YRu2Si2 (I4/mmm), at 12 GPa by GGA-PBEsol (remark: without LO-TO splitting) -> highest zone-center phonon frequency 461 cm⁻¹
NaZn2Ge2 (I4/mmm), +1% uniaxial strain along [001] by MACE-MPA-0 (machine-learned potential) (remark: without LO-TO splitting) -> highest zone-center phonon frequency 223 cm⁻¹